Simulation summary

We ran r²SCAN-D4//ωB97X-D3(BJ) on the gas-phase reaction CoCp(CO)2 + SiF(OSiH3)3 → CoF(CO)2 + Si(OSiH3)3(cyclo[CHCHCHCHCH]) (second reactant: a molecular model of a fluoride; surface modeled: silica) (remark: not checked against measurements; another of the model's groups binds in the highest saddle, which may lie too low) and found that its transition-state enthalpy at 298 K (relative to the separated reactants, triplet path, step 1 of 2) is 199.6 kJ/mol.
We ran PW6B95-D3(BJ)//ωB97X-D3(BJ) on IrF6 + CH3SH → Ir(CH3S)F5 + HF (gas-phase protonolysis) (remark: the same calculation in ωB97M-V missed its lab check on activation energies; one step's saddle wasn't found in DFT; strong spin-orbit coupling is left out) and found that its transition-state enthalpy at 298 K (relative to the separated reactants, quartet path, step 2 of 2) is 4.6 kJ/mol.
We ran CCSD(T)//ωB97X-D3(BJ) on gas-phase ligand exchange between RhHCl2 and SiH4 to form RhH2Cl and SiH3Cl (remark: not checked against measurements; DFT didn't confirm the whole path; the saddle lies below the separated products; a large T1 diagnostic; part of the path wasn't followed, so the barrier may be higher; its basis overbinds saddles with such heavy atoms, so the barrier is probably too low) and found that its transition-state enthalpy at 298 K (relative to the separated reactants, singlet path) is -111.8 kJ/mol.
We ran r²SCAN-D4//ωB97X-D3(BJ) on the gas-phase protolysis Pt(MeCp)(CH3)3 + HBr → Pt(MeCp)(CH3)2Br + CH4 (remark: the same calculation in ωB97M-V missed its lab check on activation energies) and found that its transition-state enthalpy at 298 K (relative to the separated reactants, singlet path, step 1 of 2) is 70.9 kJ/mol.
We ran ωB97M-V//ωB97X-D3(BJ) on the gas-phase ligand exchange NiCp(NO) + AlCl3 → NiCl(NO) + AlCpCl2 (remark: not checked against measurements; spin-contaminated; one step's saddle wasn't found in DFT) and found that its transition-state enthalpy at 298 K (relative to the separated reactants, singlet path, step 1 of 2) is -32.1 kJ/mol.
When the gas-phase protolysis SiCl(CH3)3 + PH3 → CH3Si(CH3)2PH2 + HCl is calculated with r²SCAN-D4//ωB97X-D3(BJ) (remark: the same calculation in ωB97M-V missed its lab check on activation energies), the transition-state enthalpy at 298 K (relative to the separated reactants, singlet path, step 1 of 2) is 126.4 kJ/mol.
When the gas-phase ligand exchange SiH2I2 + TiCl4 → SiHClI2 + TiHCl3 is calculated with CCSD(T)//ωB97X-D3(BJ) (remark: not checked against measurements; part of the path wasn't followed, so the barrier may be higher; its basis overbinds saddles with such heavy atoms, so the barrier is probably too low), the transition-state enthalpy at 298 K (relative to the separated reactants, singlet path) is 104.8 kJ/mol.
We ran PW6B95-D3(BJ)//ωB97X-D3(BJ) on gas-phase ligand exchange between ZrF4 and BCl3 to form ZrClF3 and BCl2F (remark: not checked against measurements) and found that its transition-state enthalpy at 298 K (relative to the separated reactants, singlet path, step 2 of 2) is -37.8 kJ/mol.
When the gas-phase ligand exchange Ir(acac)(cod) + TiCl4 → Ir(cod)Cl + Ti(acac)Cl3 (acac: acetylacetonate, cod: 1,5-cyclooctadiene) is calculated with r²SCAN-D4//ωB97X-D3(BJ) (remark: not checked against measurements), the transition-state enthalpy at 298 K (relative to the separated reactants, singlet path, step 1 of 2) is -20.3 kJ/mol.
When the gas-phase oxidative addition of SiH4 to Mo(CH2CHCHCH2)2 to form MoH(CH2CHCHCH2)2(SiH3) is calculated with ωB97M-V//ωB97X-D3(BJ) (remark: this method missed its lab check on activation energies; a lower saddle may exist; part of the path wasn't followed, so the barrier may be higher), the transition-state enthalpy at 298 K (relative to the separated reactants, triplet path) is -18.7 kJ/mol.
We ran PW6B95-D3(BJ)//ωB97X-D3(BJ) on gas-phase ligand exchange between TiBr4 and Ga(CH3)3 to form Ti(CH3)Br3 and Ga(CH3)2Br (remark: not checked against measurements) and found that its transition-state enthalpy at 298 K (relative to the separated reactants, singlet path, step 2 of 2) is 3.6 kJ/mol.
When gas-phase ligand exchange between PtF6 and SiH2Cl2 to form PtClF5 and SiH2ClF is calculated with r²SCAN-D4//ωB97X-D3(BJ) (remark: not checked against measurements; a lower saddle may exist; strong spin-orbit coupling is left out), the transition-state enthalpy at 298 K (relative to the separated reactants, triplet path, step 2 of 2) is 4.8 kJ/mol.
We ran PBE0-D3(BJ)//ωB97X-D3(BJ) on the gas-phase protolysis Ru(CH2CHCH2)2(cod) + HI → Ru(CH2CHCH2)(cod)I + CH3CHCH2 (cod: 1,5-cyclooctadiene) (remark: the same calculation in ωB97M-V missed its lab check on activation energies) and found that its transition-state enthalpy at 298 K (relative to the separated reactants, singlet path, step 1 of 2) is 22.7 kJ/mol.
We ran PBE0-D3(BJ)//ωB97X-D3(BJ) on gas-phase ligand exchange between CrO2Cl2 and AlH(CH3)2 to form CrH(O)2Cl and Al(CH3)2Cl (remark: not checked against measurements; one step's saddle wasn't found in DFT) and found that its transition-state enthalpy at 298 K (relative to the separated reactants, singlet path, step 1 of 2) is -20.7 kJ/mol.
We ran PBE0-D3(BJ)//ωB97X-D3(BJ) on gas-phase ligand exchange between Ti(CH3)2I2 and Al(CH3)3 to form Ti(CH3)3I and Al(CH3)2I (remark: not checked against measurements; the saddle lies below the separated products; a lower saddle may exist; part of the path wasn't followed, so the barrier may be higher) and found that its transition-state enthalpy at 298 K (relative to the separated reactants, singlet path) is 12.0 kJ/mol.
When the gas-phase reaction Ru(cyclo[CHCHCHCHN])(EtCp) + SiH(OSiH3)3 → RuH(cyclo[CHCHCHCHN]) + Si(OSiH3)3(cyclo[C(CH2CH3)CHCHCHCH]) (second reactant: a molecular model of a hydride; surface modeled: silica) is calculated with r²SCAN-D4//ωB97X-D3(BJ) (remark: not checked against measurements), the transition-state enthalpy at 298 K (relative to the separated reactants, singlet path, step 2 of 2) is 197.1 kJ/mol.
When the gas-phase silylation Cu(dmap)2 + SiHCl3 → Cu(SiCl3)(dmap) + Hdmap (Hdmap: 1-dimethylamino-2-propanol, dmap: 1-dimethylamino-2-propoxide) is calculated with PBE0-D3(BJ)//ωB97X-D3(BJ) (remark: not checked against measurements), the transition-state enthalpy at 298 K (relative to the separated reactants, doublet path, step 2 of 2) is 10.9 kJ/mol.
We ran ωB97M-V//ωB97X-D3(BJ) on the gas-phase reaction Ru(C2H5)Cp(CO)2 + C6H5OH → Ru(OC6H5)Cp(CO)2 + C2H6 (second reactant: a molecular model of a phenolic hydroxyl; surface modeled: an oxidised carbon mask, or a resist) (remark: not checked against measurements) and found that its transition-state enthalpy at 298 K (relative to the separated reactants, singlet path, step 2 of 2) is 84.8 kJ/mol.
When gas-phase ligand exchange between ReCl5 and BH3 to form ReHCl4 and BH2Cl is calculated with ωB97M-V//ωB97X-D3(BJ) (ωB97X-V for some structures) (remark: not checked against measurements; strong spin-orbit coupling is left out), the transition-state enthalpy at 298 K (relative to the separated reactants, triplet path, step 2 of 2) is -44.4 kJ/mol.
When the gas-phase oxidative addition Ru(acac)2(CO) + N2H4 → Ru(acac)2(NH2)2(CO) (acac: acetylacetonate) is calculated with PBE0-D3(BJ)//ωB97X-D3(BJ) (remark: the same calculation in ωB97M-V missed its lab check on activation energies; spin-contaminated), the transition-state enthalpy at 298 K (relative to the separated reactants, singlet path, step 2 of 2) is 110.7 kJ/mol.
We ran ωB97M-V//ωB97X-D3(BJ) on the gas-phase oxidative addition RhCp + PH3 → RhH(PH2)Cp (remark: this method missed its lab check on activation energies; one step's saddle wasn't found in DFT) and found that its transition-state enthalpy at 298 K (relative to the separated reactants, triplet path, step 2 of 2) is -97.9 kJ/mol.
When the homogeneous gas reaction VOCl3 + SiCl2 → VO(SiCl3)Cl2 (bond insertion) is calculated with ωB97M-V//ωB97X-D3(BJ) (remark: this method missed its lab check on activation energies; part of the path wasn't followed, so the barrier may be higher), the transition-state enthalpy at 298 K (relative to the separated reactants, singlet path) is 1.0 kJ/mol.
We ran PBE0-D3(BJ)//ωB97X-D3(BJ) on the gas-phase ligand exchange BBr3 + Al(CH3)2Cl → BBr2Cl + Al(CH3)2Br (remark: not checked against measurements) and found that its transition-state enthalpy at 298 K (relative to the separated reactants, singlet path, step 1 of 2) is -24.3 kJ/mol.
When the reaction of Pt(CH3)2(CO)2 with Si2H6 to form Pt(SiH3)(CH3)(CO)2 and SiH3CH3 in the gas phase is calculated with r²SCAN-D4//ωB97X-D3(BJ) (remark: not checked against measurements; a far lower saddle may exist), the transition-state enthalpy at 298 K (relative to the separated reactants, singlet path, step 1 of 2) is 82.9 kJ/mol.